DFT results

DFT (r2SCAN) gives an O vacancy near the interface of orthorhombic Hf0.5Zr0.5O2(100) on amorphous SiO2 (4.5 Å into the orthorhombic Hf0.5Zr0.5O2 from interface 2, at a site bonded to 1 Hf + 2 Zr) (remark: one site in one model; a metastable level in HSE06; the same calculation in HSE06 missed its lab check) a CTL (0/-1) relative to the o-Hf0.5Zr0.5O2 VBM of 4.24 eV and a CTL (-1/-2) relative to the o-Hf0.5Zr0.5O2 VBM of 4.30 eV. HISS predicts that an O vacancy near the interface of orthorhombic Hf0.5Zr0.5O2(100) on amorphous Al2O3 (0.0 Å into the amorphous Al2O3 from interface 1, at a site bonded to 2 Al + 1 Hf + 1 Zr) (remark: one site in one model; one charge is only metastable; the glass itself may hold the carrier; the same calculation in HSE06 missed its lab check) has a CTL (-1/-2) relative to the o-Hf0.5Zr0.5O2 VBM of 6.57 eV.